- ZnAl2Se4 in Pmm2, gap: HSE06, wavelength: 589, thickness: 500: an independent-particle absorption spectrum (r2SCAN, shifted to HSE06's gap) calculated absorption onset relative to the band gap 0.95 eV, refractive index at 589 nm 2.53, Δn at 589 nm 0.028
- MnPtBr6 in R-3: r2SCAN+U+rVV10 average electron effective mass 2.24 m0
- HgBeF2 in Fd-3m: HSE06+D3 formation enthalpy -2.25 eV per atom
- Sr2H2IBr in P21/m: r2SCAN+rVV10 magnetic moment 0.00 μB per atom
- Ca5InSb2 in I4/mcm: r2SCAN+rVV10 formation enthalpy -0.92 eV per atom
- MgMoTe2Cl2 in P3m1: r²SCAN (remark: or more) maximum directional electron effective mass 50 m0, effective hole mass mh* along the direction of largest mass 50 m0
- Cu: r²SCAN bulk modulus B0 164 GPa [experiment: bulk modulus 140 GPa (293 K, soft)]
- K2Na2BaSb2 in R-3m, temperature: 300: self-consistent phonons (a learned potential corrected by r2SCAN+rVV10, on DFT's structure as the potential relaxed it when warm) static frequency of the softest supercell mode at 300 K from SCPH with an r2SCAN-corrected MLIP 22 cm-1, SCPH static frequency of the lowest cell-doubling phonon at 300 K with an r2SCAN-corrected MLIP 23 cm-1, static SCPH frequency of the lowest zone-center optical mode at 300 K using an r2SCAN-corrected MLIP 59 cm-1, anharmonicity score σ^A with quantum zero-point fluctuations at 300 K from SCPH using an r2SCAN-corrected machine-learned potential 0.28, SCPH atomic volume at 300 K using an r2SCAN-corrected potential 36.04 Å³ per atom, vibrational free energy at 300 K from SCPH with an r2SCAN-corrected potential -62.9 meV/atom
- Ra3Mg2Hg in P-3m1: r²SCAN magnetic moment 0.00 μB per atom
- CaCO3 in R32: PBEsol mass density 2.70 g/cm³ [experiment: CaCO3 (calcite, R-3c): density 2.71 g/cm³ (at STP)]
- RePtAl2 in Fm-3m: PBEsol formation enthalpy -0.53 eV per atom
- CuCdSi3As5 in P1: HSE06 formation enthalpy -0.13 eV per atom
- NaGe3P3 in Pmc21: r²SCAN mass density 3.48 g/cm³, energy relative to competing phases -20 meV/atom, atomisation energy per atom 3.49 eV per atom
- RbBiO2 in C2/c: r²SCAN high-frequency dielectric constant ε∞ (r2SCAN) 3.70
- anti-CdCl2-type Y2C: r2SCAN+rVV10 largest local moment 0.02 Bohr magnetons, spontaneous magnetization 0.05 T, Fermi-level spin polarization magnitude 6 %, energy advantage of parallel spin alignment over the best alternative arrangement 16 meV per magnetic atom
- hexagonal ZrRuAs: PBEsol electron-phonon resistivity at 300 K 154.9 uOhm cm